compound & space group & system & functional & remark & result \\
\hline
wurtzite GaN & P63mc & Al on Ga's site next to Be on Ga's site, net spin 1 μB at charge 0 and 0 μB at charge -1 & r2SCAN + one-dimensional multiphonon theory with HSE06 coupling & one charge would lose its carrier to a band; such values missed their lab check badly, and real capture can be far faster & direct nonradiative multiphonon electron capture cross section at T = 300 K, initial charge state 0 7.4e-24 cm² \\
indium gallium zinc oxide (InGaZnO₄) & P2/m & Oᵢ-W_In associate, ordered-cation cell, In site, coordination number 6 (O), d_avg = 2.19 Å, M = 1 μB (q = +2), M = 0 μB (q = +1), metastable at q = +2 & HISS + one-dimensional multiphonon theory with HSE06 coupling & one charge is never the lowest (negative U); other routes probably dominate; such values missed their lab check badly, and real capture can be far faster & direct nonradiative multiphonon electron capture cross section at T = 300 K, initial charge state +2 2.5e-17 cm²; hole capture cross section by direct multiphonon emission at 300 K for the defect in charge state +1 2.7e-20 cm² \\